Simulation summary

[HSE] monoclinic cesium tetrafluoroantimonate(III) (CsSbF4) in C2: conduction-band effective mass = 1.26 m_0
[rVV10] C2H9N4Te4P in Cc: conduction-band effective mass = 0.98 m_0
[r²SCAN+rVV10] HgCd4Te5 in Cm, on the lattice of HgZn4Te5: conduction-band effective mass = 0.09 m_0
[rev-vdW-DF2] tetragonal carbon ditelluride (CTe2) in P42/mnm: conduction-band effective mass = 0.60 m_0
[GGA-PBEsol] monoclinic Mg1 O8 Te2 Zn1 in P2: conduction-band effective mass = 0.27 m_0
[TASK] monoclinic Al4 Se3 Te3 in Cm (remark: doubtful): conduction-band effective mass = 0.49 m_0
[LDA+SOC] YZnAsO in P4/nmm: conduction-band effective mass = 0.26 m_0
[GGA-PBEsol] Mg2PN3 in Cmc21, +2.4% biaxial strain in the (100) plane, other dimensions held: conduction-band effective mass = 0.37 m_0
[GGA-PBEsol] zircon-type LuVO4 in I41/amd, +0.5% uniaxial strain along [110]: conduction-band effective mass = 1.09 m_0
[r²SCAN] monoclinic N1 O1 Ta1 in C2/m, [100], [010] shear strain component = +0.75% (remark: doubtful): conduction-band effective mass = 1.19 m_0
[LDA] rhombohedral Na1 O6 Sb1 Sc2 in R3: conduction-band effective mass = 0.67 m_0
[HSE] tetragonal Ga1 K1 Pb1 S4 in I-4: conduction-band effective mass = 0.73 m_0
[LDA] cubic Cl6 Cs1 Na1 Rb1 Y1 in F-43m: conduction-band effective mass = 0.84 m_0
[r²SCAN+D4] BiAsS3 in R3m: conduction-band effective mass = 0.33 m_0
[LDA+U] H6VO3F3 in R3m, at 6 GPa (remark: doubtful): conduction-band effective mass = 7.18 m_0
[LDA] cubic F6 Pb1 Rb1 Rh1 in F-43m, at 2 GPa: conduction-band effective mass = 0.84 m_0
[GGA-PBEsol] orthorhombic Au2 Br3 Cs1 in Cmcm: conduction-band effective mass = 0.37 m_0
[r²SCAN] rhombohedral O12 Ru1 Sr8 Ti1 in R-3 (remark: doubtful): conduction-band effective mass = 3.11 m_0
[SCAN+rVV10] rhombohedral In1 S2 Sc1 in R-3m: conduction-band effective mass = 0.87 m_0
[r²SCAN+rVV10] orthorhombic boron nitride (BN) in Fmm2: conduction-band effective mass = 0.45 m_0
[GGA-PBEsol] tetragonal Bi1 Ca2 O1 Sb1 Sr2 in I4mm: conduction-band effective mass = 0.16 m_0
[HSE06+D3] C14H12N2Se4 in P-1, at 2 GPa: conduction-band effective mass = 0.89 m_0
[BEEF-vdW] triclinic Al1 Ga1 In2 Se6 in P1, uniaxial strain ∥ [001]: +2.25%, transverse dimensions constant: conduction-band effective mass = 0.18 m_0
[revTPSS] InSc3N4 in Imm2 (remark: doubtful): conduction-band effective mass = 0.28 m_0